* trigonal PdS2O6F2 (palladium(II) fluorosulfate) (space group P-3): r2SCAN+rVV10 EFG tensor eigenvalue Vzz for S 7.92 ×10²¹ V/m², S-site field-gradient asymmetry parameter 0.00, S quadrupolar coupling constant CQ (absolute value) 13.3 MHz, highest pure quadrupole resonance frequency of sulfur 6.64 MHz, EFG tensor eigenvalue Vzz for O 13.5 ×10²¹ V/m², O-site field-gradient asymmetry parameter 0.23